Computed values

1. KLu2Zn3Ge3 in P-6m2: r²SCAN spin polarization of the current (negative for minority spin) 0.0 %, ħω_p (minimum over directions) 1.41 eV, largest principal value of the plasma frequency tensor 3.65 eV, ρ0λ 25.1 10⁻¹⁶ Ω m², ρ × λ (best axis) 19.4 10⁻¹⁶ Ω m², resistivity times electron mean free path along the axis where the product is largest 60.9 10⁻¹⁶ Ω m²